Calculated properties

r2SCAN gives CuRh₃Mg₄ (I4/mmm) an energy of formation of -0.42 eV per atom.
LDA gives PtSnS₃Se (Cm) (remark: doubtful: it includes the strain energy of another functional's geometry) an energy of formation of -0.49 eV per atom.
r2SCAN+SOC predicts that Sc3Ta2NbC6 (C2/m) (remark: doubtful: it includes the strain energy of another functional's geometry) has an energy of formation of -0.87 eV per atom.
r2SCAN gives AuCuMg₈O₁₀ (P4/m) an energy of formation of -2.39 eV per atom.
PBEsol predicts that orthorhombic iron disilicide has an energy of formation of -0.56 eV per atom. When it is measured, the formation enthalpy is -19.4 kcal/mol (β-lebeauite, 298 K).
LDA predicts that Pt₈Ir (I4/mmm) (remark: doubtful: it includes the strain energy of another functional's geometry) has an energy of formation of 0.05 eV per atom.
vdW-DF2 gives Co₂ScBSi (I4mm) (remark: doubtful: it includes the strain energy of another functional's geometry) an energy of formation of -0.49 eV per atom.
r2SCAN-L predicts that AlRuTa₈C₆ (P6̄m2) (remark: doubtful: it includes the strain energy of another functional's geometry) has an energy of formation of -0.61 eV per atom.
r2SCAN gives TiNi (Pnma) an energy of formation of -0.41 eV per atom. Experimentally, TiNi (B2, Pm-3m) has a formation enthalpy of -67 kJ/mol.
PBEsol gives TiInAgS₃ (Cmcm) an energy of formation of -0.79 eV per atom.
PBEsol predicts that ZnAg₂Sr (R3m) has an energy of formation of -0.18 eV per atom.
PET-MAD-S 1.6 (machine-learned potential) predicts that Be₇MgC₄ (P4̄3m) has an energy of formation of -0.10 eV per atom.
r2SCAN+rVV10 gives In₂PAs (P6̄m2) (remark: doubtful: it includes the strain energy of another functional's geometry) an energy of formation of -0.07 eV per atom.
PET-OMat-S+D3(BJ) (machine-learned potential) predicts that Mo₂W₃S₆Se₄ (Cm) has an energy of formation of -0.83 eV per atom.
BEEF-vdW gives TaNbMo2P4 (P3m1) an energy of formation of -0.77 eV per atom.
PBEsol gives Nb6Ta5Ti (Immm) an energy of formation of 0.01 eV per atom.